| Compound | Space group | Functional | Result |
|---|---|---|---|
| YbH6S4O16 | P-1 | r²SCAN+rVV10 | electron effective mass m_n* (density of states) 0.54 m_0; CB effective density of states at 300 K 1e+19 cm^-3; energy separation ΔE to the next valence band 0.01 eV |
| GaNiEr3S7 | P63 | r2SCAN | Ga quadrupolar coupling constant C_Q (absolute value) 1.59 MHz; frequency of the uppermost Ga NQR line 0.795 MHz |